Computed values

[r2SCAN+rVV10//rev-vdW-DF2] the reaction Al(Me-amd)I* → AlI* + Me-amd* on Al/Ni-terminated NiAl(110), Me-amd: N,N'-dimethylacetamidinate (remark: this method puts whole depositions too far uphill): reaction energy (each species adsorbed separately) = 0.57 eV
[DD-PBE0] substitutional N at the O site in a-InGaZnO with In:Ga:Zn = 2:3:1, fourfold-coordinated O site, originally 1.86 Å from Ga, 2.05 Å from Zn, 2.10 and 2.30 Å from two In (remark: a learned potential made the glass; not checked against measurements, and a related check on crystals missed; one site in one model): reaction energy of filling the O vacancy (negative if favourable) (from ½N2, charge 0 when empty and -1 when filled, Fermi level at the conduction band minimum) = -0.04 eV, reaction energy of filling the O vacancy (negative if favourable) (from ½N2, charge +2 when empty and -1 when filled, Fermi level at the conduction band minimum) = -0.22 eV
[rev-vdW-DF2] clean gold (111) surface, ordered monolayer of the phosphonic acid C4H11O3P (R-PO(OH)2 → RPO3H* + ½ H2, R = butyl), 1-molecule cell, 3.43 molecules/nm² (remark: this kind of calculation missed its lab check; such changes were mostly too negative; without the herringbone reconstruction): change in work function on coating = -0.80 eV
[HSE06 on r2SCAN+rVV10 geometries] gadolinium-doped GaN, hexagonal BN-like polymorph with planarity enforced, 8.33% cation-site doping, -3% biaxial strain relative to the wurtzite phase's (0001) plane, one Ga44Gd4N48 SQS cell (remark: not checked against measurements; 4f levels left out): highest filled level relative to the wurtzite film's (aligned at the anions) = 0.24 eV, lowest empty level relative to the wurtzite film's (aligned at the anions) = -0.66 eV
[transition-state theory on rev-vdW-DF2//r2SCAN+rVV10] model Ru native oxide: disordered RuO2 overlayer on Ru(0001), 3.8 OH per nm², reaction Ru(tmm)(CO)3 → Ru(tmm)(CO)2* + CO (Ru(tmm)(CO)3 = tricarbonyl(trimethylenemethane)ruthenium) at a full inhibitor layer of (dimethylamino)trimethylsilane (bound by SiMe3(NMe2) + H* → SiC3H9* + C2H7N; 2.5 per nm²), less one molecule per cell,, 1.57 nm² surface unit cell, gas-phase pressure of 10 Pa (remark: not checked against measurements; from a constrained structure, not a true saddle; its electronic state is in doubt; one patch of a glass that a learned potential made; the true top may be higher; with estimated vibrations): Arrhenius activation energy of the reaction from the adsorbed state (250 °C) = 1.11 eV, log10 of the rate constant of the reaction from the adsorbed state in s⁻¹ (250 °C) = 2.4, log10 of the reaction probability per collision (250 °C) = -14.2
[HISS] monoclinic HfO2 in P21/c, interstitial Ta, net spin 0 μB at charge +1 and 1 μB at charge 0 (remark: a lower electronic state was found; the carrier changes its orbital on the way; such barriers missed their lab check, and real ones can be far lower): Marcus capture barrier (electron capture at charge +1) = 0.00 eV
[r²SCAN] Mo at the (11-23)[1-100] symmetric tilt grain boundary in hcp Ru, substituting for Ru, 3.63 solute atoms per nm²: shortest Mo-Ru distance = 2.64 Å, Bader charge of the Mo solute = 0.82 e, expansion normal to the boundary, relative to the clean one = 0.04 Å
[ωB97M-V/SMD//B3LYP-D4] second intermediate in the aqueous cleavage of the Si-O bond of Si(OSi(OH)3)(OH)2-OSi(OH)3 (a cluster model of SiO2) by water, 3 further explicit waters, in pure water, associative path; at this point: adduct: Si-O Wiberg bond order (bond to the leaving group) = 0.31, intrinsic atomic orbital charge on the central Si = 1.89 e, intrinsic atomic orbital charge on the leaving O = -0.85 e
[LC-ωPBE-D3(BJ)/SMD//B3LYP-D4] rupture of the W–O bond of WO2(OH)-OWO2OH (a molecular model of WO3) on attack by acetic acid in water, 3 added explicit waters, c(etchant) = 1 mol/L, via initial addition of the new group to the metal (remark: this method missed its lab check; the change with temperature is unreliable; rough, as its top isn't a saddle; the metal has fewer neighbors than in many solids, so may react far more easily than its film; the metal may hold too few waters; ωB97M-V's barriers on metals are below measured ones; forms with a further bridge, which can be much lower, were left out): log10 of the Eyring rate per bond in s⁻¹ (80 °C, 1 mol/L of etchant) = 4.9
[DD-PBE0 on HSE06 geometries] ordered Hf0.5Zr0.5O2 in Pc, Ge incorporated on the Hf sublattice, polar orthorhombic phase, Hf and Zr in alternate (001) planes, charge -1, spin 1/2, about C1 symmetry, nucleus: O with 1 Hf at 2.09 Å, 2 Zr at 2.10 to 2.22 Å and 1 Ge at 2.39 Å, 2.39 Å from the atom with the most spin (remark: this charge is never the stable one): isotropic ¹⁷O hyperfine coupling a = -25.1 MHz, axial ¹⁷O hyperfine coupling b (A∥ = a + 2b) = -6.37 MHz, quadrupole coupling eQVzz/h of ¹⁷O = -0.96 MHz, net spin on the atom (in its Voronoi cell) = 0.046 electrons
[HSE06] F_O in the TaC(001)–m-HfO2(001)–TaC(001) capacitor stack, mixed Hf/Ta site (2 Hf, 1 Ta), 2.1 Å from the electrode's outermost plane at interface 1, 7.5×10¹³ cm⁻² (remark: one site in one model; only metastable here): number of Bader electrons that the electrode gains from the defect = 0.33, Bader charge of the F atom = -0.84 e
[r2SCAN+rVV10] Mo(110) with 5.4 Cl/nm² on the terrace, etch step *MoO2 + *Cl → MoO2Cl(g) (the Mo is an adatom, and takes Cl from the terrace), surface unit cell of 1.12 nm² (remark: not checked against measurements; a lower path may exist; the open-shell product is less sure): overall barrier (largest rise from any state to a later one, desorption included) = 5.16 eV
[ωB97M-V//ωB97X-D3(BJ)] electron-impact ion-pair formation from gas-phase Fe(CO)3(N2) producing Fe(CO)3⁻ and N2⁺ (remark: not checked against measurements; far from the other functionals; a ground state's spin is unsure): thermochemical threshold energy at 0 K = 15.18 eV
[RPBE//rev-vdW-DF2] cyclo[CH(SiI3)CHCHCHCH]* → cyclo[CH(SiI2)CHCHCHCH]* + I* on the Si-terminated (111) surface of NiSi2: activation barrier from the adsorbed reactant = 0.92 eV, energy of the transition state relative to the gas-phase reactant = 0.80 eV
[ωB97M-V//ωB97X-D3(BJ)] gaseous GeH2Br, name: bromogermyl radical: Ge 4p share of the extra electron's orbital in the relaxed anion = 51 %, Ge 4s share of the extra electron's orbital in the relaxed anion = 19 %, Br 4p share of the extra electron's orbital in the relaxed anion = 16 %, H 1s share of the extra electron's orbital in the relaxed anion = 13 %, root-mean-square radius of the extra electron's orbital in the relaxed anion = 1.9 Å
[ωB97M-V//ωB97X-D3(BJ)] gas-phase fragmentation [CrO2Cl2]⁺ (rearranged structure) → [CrOCl2]⁺ + O (remark: not checked against measurements; unsure, as CCSD(T) disagrees; the double hybrid and the other functionals disagree): dissociation energy at 0 K = 2.87 eV
[TASK] LiPt7 in Fm-3m (remark: not checked against measurements): product ρλ of resistivity and mean free path (constant mean free path) = 5.39 ×10⁻¹⁶ Ω m²
[transition-state theory on optB88-vdW//r2SCAN+rVV10] Si0.5Ge0.5(100)-(2×1) with the dangling bond of each dimer atom saturated by one H, reaction BuSH → SBu* + H* (by S-H scission, opening one of the surface's Si-Ge bonds; BuSH = butanethiol), 1.22 nm² surface unit cell, gas-phase pressure of 10 Pa (remark: r2SCAN+rVV10 missed its lab check on sticking probabilities; a higher saddle may lie on the way; one random arrangement of the alloy; the product can fall back, so it assumes a further step that takes 1 s; the saddle covers only part of the step): log10 of the net rate per site in s⁻¹, ignoring competing reactions (150 °C) = -8.0, log10 of the net rate per site in s⁻¹, ignoring competing reactions (250 °C) = -6.8, log10 of the net rate per site in s⁻¹, ignoring competing reactions (350 °C) = -7.3, log10 of the net rate per site in s⁻¹, ignoring competing reactions (450 °C) = -8.1
[LAK on r2SCAN geometries] a-InZnO (In:Zn = 5:1), O atom (bonded to 3 In; 1.74 Å from the defect) at interstitial H (charge +1; as a hydroxyl; nearest metals In at 2.6 Å, In at 2.7 Å, In at 2.7 Å, In at 2.8 Å and In at 3.0 Å) (remark: such values missed their lab check; a learned potential made the glass; the sign means little, as η is near 1): quadrupole coupling C_Q of ¹⁷O = -3.51 MHz
[r2SCAN+rVV10] layered hexagonal (held flat) ZnO with Mg on 16.7% of the cation sites, clamped to the wurtzite phase's (0001) plane at +1% biaxial strain, one quasi-random Zn40Mg8O48 cell: effective coordination number of Zn = 3.4, mean bond length of Zn = 1.905 Å, effective coordination number of Mg = 4.1, mean bond length of Mg = 1.941 Å, effective coordination number of O = 3.5, mean bond length of O = 1.911 Å
[r2SCAN+rVV10] 3-atom Au cluster on the bare, p(2×2)-reconstructed Si(100) surface with buckled dimers, minimum-energy configuration found, non-reacted with the surface (remark: this method missed its lab check; may include a change of the surface itself; rests on an intact structure that is metastable against reacting with the surface): binding energy per atom against isolated adatoms (positive if bound) = 0.01 eV, energy to detach one atom as an isolated adatom = -0.09 eV, energy per atom relative to the bulk metal = 0.06 eV, binding energy per atom against free atoms (positive if bound) = 3.76 eV
[HSE06 (partly with r2SCAN force constants) + T-matrix and Boltzmann transport] zinc blende gallium arsenide in F-43m, Hf incorporated on the Ga sublattice, net charge +1 per defect, number density 1 x 10^20/cm^3, scattering by free charge carriers excluded (remark: the same calculation in r2SCAN missed its lab check on dopants that give free carriers; the defect's scattering is probably a little low; from a small supercell, whose images affect the defect strongly): lattice thermal conductivity at 200 K = 31.3 W/(m K), lattice thermal conductivity at 400 K = 18.5 W/(m K), lattice thermal conductivity at 600 K = 13.2 W/(m K)
[optB88-vdW//rev-vdW-DF2] decomposition of adsorbed cyclo[CH(SiI3)CHCHCHCH] to surface-bound cyclopentadienyl and SiI3 on the silicon-terminated (021) face of C49-TiSi2 (lattice constants a < c < b) (remark: the same calculation in rev-vdW-DF2 missed its lab check): activation barrier from the adsorbed reactant = 0.99 eV, energy of the transition state relative to the gas-phase reactant = -0.43 eV
[r2SCAN-D4//ωB97X-D3(BJ)] gas-phase dissociative ionization e⁻ + B(vinyl)Cl2 → BCl2 + C2H3⁺ + 2 e⁻ (remark: not checked against measurements): thermochemical threshold energy at 0 K = 13.37 eV
[r²SCAN] anatase titanium dioxide, Fe incorporated on the Ti sublattice, charge-state-specific ground-state geometry (remark: not checked against measurements): relaxation volume (charge -1, Fermi level at the valence band top) = 1.2 Å³, relaxation volume (charge -1, Fermi level at the conduction band bottom) = 1.8 Å³
[PBE0-D3(BJ)//ωB97X-D3(BJ)] gaseous SnH(NH2), name: amidohydridotin (remark: not checked against measurements): vertical ionization energy = 8.70 eV, adiabatic ionization energy = 8.42 eV, vertical electron affinity = 0.34 eV, adiabatic electron affinity = 0.56 eV, anion vertical detachment energy = 0.73 eV
[HISS] O-deficient site (V_O) with 2 H added, close to the a-HfO2/a-InGaZn4O7 interface, depth in a-InGaZn4O7 = 0.9 Å, relative to interface 2 (remark: one site in one model; a metastable level in HSE06; the passivant doesn't stay bonded at the defect; the defect moves or rebonds away from this site; a nearby site is lower; a lower state of another sort isn't counted; its depth differs with its charge; the same calculation in HSE06 missed its lab check): transition level above valence band of amorphous InGaZn4O7 (+4/+3) = 1.92 eV
[rev-vdW-DF2//r2SCAN+rVV10] α-cristobalite SiO2(101) with 4.9 single silanols per nm², reaction O-InMe2* + NH2 → O-InMe(CH2)* + NH3 (hydrogen abstraction by a radical; following O-H* + InMe3 → O-InMe2* + CH4; the grafted In is bonded to one O and one OH of the surface), 1.63 nm² cell (remark: not checked against measurements; depends by tenths of an eV on whether the radical is hydrogen-bonded; depends on whether the radical takes a hydrogen bond): activation barrier (from the adsorbed state) = 0.23 eV, transition-state energy (relative to the separated reactants) = 0.02 eV, reverse barrier (from the adsorbed products) = 0.48 eV, overall barrier (largest rise from any state to a later one, desorption included) = 0.23 eV
[r2SCAN-D4//ωB97X-D3(BJ)] gas-phase dissociative electron attachment e⁻ + AlMe2(OPh) → AlMe2 + OPh⁻ (remark: not checked against measurements): thermochemical threshold energy at 0 K = 1.97 eV
[B3LYP-D4/C-PCM] the second transition state in the aqueous cleavage of the Ge-N bond of Ge(OH)3-NHGe(OH)3 (a cluster model of the oxidised surface of a nitride of Ge) by OH⁻, 3 further explicit waters, etchant at 1 mol/L, associative path; at this point: H transfer: Ge-N distance (bond to the leaving group) = 2.021 Å, magnitude of the imaginary frequency = 1009 cm-1
[transition-state theory on rev-vdW-DF2//r2SCAN+rVV10] a-Si3N4 slab terminated by NH2 (4.3 nm⁻²) and NH (4.3 nm⁻²), reaction N-H* + MoCp2H2 → N-MoH(C5H5)2* + H2 (MoCp2H2 = bis(cyclopentadienyl)dihydridomolybdenum) at a full inhibitor layer of acetylacetone (enol) (bound by Hacac + NH2* → C5H7O2* + NH3; 3.4 per nm²), 1.16 nm² surface unit cell, gas-phase pressure of 10 Pa (remark: not checked against measurements; from a constrained structure, not a true saddle; its edge-sharing tetrahedra may be unusually reactive; its electronic state is in doubt; one patch of a glass that a learned potential made; the slab has a lower form; with estimated vibrations): log10 of the rate constant of the reaction from the adsorbed state in s⁻¹ (250 °C) = -50.8
[LDA on PBEsol geometries] structurally amorphous Ru80O20, structure obtained by quenching the liquid (remark: a learned potential made the glass): density of states at the Fermi level = 0.87 states/(eV atom)